Simulation summary

| crystal | symmetry | method | remark | compression modulus [GPa] |
|---|---|---|---|---|
| ordered KAl$_{0.5}$Ga$_{0.5}$Se$_{2}$ | C2 | PET-OMat-S+D3(BJ) (machine-learned potential) | - | 19 |
| ordered Ta$_{0.5}$Nb$_{1.5}$SnO$_{6}$ | P1 | MACE-MPA-0 (machine-learned potential) | - | 88 |
| Cs$_{2}$PdH$_{6}$ | Fm$\bar{3}$m | r2SCAN | - | 13 |
| Sc4RuCo | I422 | MACE-MPA-0 (machine-learned potential) | - | 78 |
| Y$_{2}$Co$_{2}$In | P4/mbm | r2SCAN | doubtful: it relaxed to a cell whose proportions differ from the given one's by over 8% | 73 |
| TaPd$_{5}$Al$_{4}$ | P4/mmm | PBEsol | - | 183 |
| Cd4SeSPo2 | I-4 | r2SCAN | - | 44 |
| Cs$_{3}$Rb$_{2}$AuBi$_{2}$ | R$\bar{3}$m | PET-OMAD-S (machine-learned potential) | - | 13 |